| Compound | Symmetry | System | Theory | Conduction-band effective mass [m_0] |
|---|---|---|---|---|
| BiFO2Pb | P21/m, No. 11 | - | PBEsol+D3 | 0.56 |
| Ba2BiK2Sb | P-4m2, No. 115 | 1/1 superlattice | r²SCAN+D4 | 0.24 |
| Cs2I4InTl | P2/m, No. 10 | - | PBEsol | 0.42 |
| LiAlSe2 (lithium aluminum selenide) | P-3m1, No. 164 | - | PBEsol | 0.35 |